DFT results

When a S–H defect pair (S_O–H_i) in monoclinic HfO2 (charge 0, spin 1/2, on the O site with 3 Hf at a mean 2.08 Å, about C1 symmetry, nucleus: Hf with 1 H at 1.98 Å, 6 O at 2.05 to 2.39 Å and 1 S at 2.39 Å, 1.98 Å from the atom with the most spin) is calculated with PBEsol on HSE06 geometries (remark: this charge is never the stable one; the isotropic part lacks core polarization), the isotropic ¹⁷⁷Hf hyperfine coupling a is -14.1 MHz and the axial ¹⁷⁷Hf hyperfine coupling b (A∥ = a + 2b) is 8.09 MHz.